{"compound": "YSbO4", "space_group": "I41/amd", "method": "r2SCAN+D3(BJ)-ATM", "static dielectric constant κ": 11.6}
{"compound": "Mo2IrCuAl2", "space_group": "F222", "method": "r2SCAN+SOC", "near-Fermi-level density of states (DOS, window half-width ≈ 0.2 eV) [states/eV per atom]": 0.406}
{"compound": "Au2ZnSnTe4", "space_group": "I-42m", "method": "optB88-vdW", "remark": "doubtful: it includes the strain energy of another functional's geometry", "formation enthalpy [eV per atom]": -0.12}
{"compound": "B11 TiAu", "space_group": "P4/nmm", "system": "+2.25% shear strain between [110] and [001]", "method": "PET-OMat-S (machine-learned potential)", "E_strained − E_unstrained [meV per atom]": 2.371, "shear stress component [GPa]": 1.970}
{"compound": "MnPd2Pb", "space_group": "Fm-3m", "method": "TM", "calculated VBM–CBM gap [eV]": 0.00}
{"compound": "Ag2CdSiTe4", "space_group": "I-42m", "method": "PBEsol", "formation enthalpy [eV per atom]": -0.12}
{"compound": "WC-type MoC", "system": "+1% (0001) biaxial strain", "method": "r²SCAN", "cell volume per atom [A^3/atom]": 10.5}
{"compound": "Hg2Mg2Se3Te", "space_group": "P-4m2", "system": "+0.8% (100) biaxial strain", "method": "PBEsol", "remark": "without LO-TO splitting", "maximum zone-center phonon frequency (no LO-TO splitting) [1/cm]": 286}